- NaPb (P4/mmm, #123): PBE+D3 average DOS within approximately ±0.2 eV of the Fermi level 0.460 states/eV per atom, mean carrier speed at the Fermi energy 10.56 10⁵ m/s
- BaTiO₃ (barium titanate) (C222₁, #20), +1.5% uniaxial strain along [001]: GGA-PBEsol theoretical bandgap 2.22 eV [experiment: unstrained BaTiO3 (perovskite, P4mm): band gap = 3.3 eV (approximate)]